Simulation summary

Calculations on HgBaAsH in P4/nmm with DFT (LDA) yield a N(E) within ~0.2 eV of E_F of 0.139 states/eV per atom. With WC, we obtain for GaV4Ge in P4/mmm (biaxially strained by +1% in the (001) plane) a N(E) within ~0.2 eV of E_F of 0.818 states/eV per atom. With DFT (r2SCAN), we obtain for SnAl4 in I4/m a N(E) within ~0.2 eV of E_F of 0.405 states/eV per atom. Calculations on VMoS4 in Pm with rVV10 yield a N(E) within ~0.2 eV of E_F of 0.560 states/eV per atom. In experiments on unstrained Pt3Fe (Cu3Au type, Pm-3m), the ordered moment is 3.3 μB (for Fe, 0 K, saturation moment). Calculations on isoferroplatinum (Pt3Fe) ([110] axis strained by +3%, remaining dimensions unchanged) with DFT (PBEsol) (remark: not the ground state) yield a N(E) within ~0.2 eV of E_F of 1.154 states/eV per atom, an average v_F of 3.032 10⁵ m/s, a spin polarization near the Fermi level of -41.68 %, a highest spin moment of any atom of 3.314 μB, an E_strained − E_unstrained of 14.49 meV atom⁻¹ and a uniaxial stress (+ tensile, − compressive) of 10.18 GPa. Calculations on Ni4AgZr in F-43m with vdW-DF3-opt2 yield a N(E) within ~0.2 eV of E_F of 0.658 states/eV per atom. With DFT (PBEsol), we obtain for ZnCa2SrBa in P4/mmm a N(E) within ~0.2 eV of E_F of 1.273 states/eV per atom, a polycrystalline shear modulus in the Voigt-Reuss-Hill approximation of 9.10 GPa, a Young's modulus (Voigt–Reuss–Hill average) of 23.35 GPa, an elastic stiffness constant C11 of 34.75 GPa, an elastic stiffness constant C12 of 9.00 GPa and an elastic stiffness constant C13 of 10.55 GPa. Calculations on ZnNbSc2 in P4/mmm (biaxially strained by -3.6% in the (100) plane) with DFT (r2SCAN) yield a N(E) within ~0.2 eV of E_F of 0.825 states/eV per atom, an average v_F of 3.392 10⁵ m/s, an E_strained − E_unstrained of 28.63 meV atom⁻¹ and an average in-plane stress (σ_xx + σ_yy)/2 (tensile > 0) of -6.180 GPa. With DFT (PBEsol), we obtain for Zn4SrBa in Immm a N(E) within ~0.2 eV of E_F of 0.758 states/eV per atom, a polycrystalline shear modulus in the Voigt-Reuss-Hill approximation of 13.32 GPa, a Young's modulus (Voigt–Reuss–Hill average) of 35.65 GPa, a ν_VRH of 0.338, a v_L (polycrystal) of 3.205 km/s and a shear sound speed (polycrystalline) of 1.586 km/s. Calculations on SnNb2SSe5 in P3m1 with MS2 yield a N(E) within ~0.2 eV of E_F of 0.512 states/eV per atom. With rMS-RPBEl, we obtain for Mn3N in P6322 (remark: not the ground state) a N(E) within ~0.2 eV of E_F of 0.542 states/eV per atom, a spin polarization near the Fermi level of 6.12 % and a highest spin moment of any atom of 2.978 μB. Calculations on Ca2Ge4AsP3 in Pm (sheared by +6.75% between the [010] and [001] axes) with SOGGA yield a N(E) within ~0.2 eV of E_F of 0.102 states/eV per atom.